Computed values

[rVV10] Bi2Sb4Se3Te6 [Cm, No. 8], 2D form, 2-layer stack: hole mass (harmonic mean over directions) = 0.254 m_e
[N12] Sr4SiGeO8 [Cmmm, No. 65] (remark: doubtful): hole mass (harmonic mean over directions) = 1.451 m_e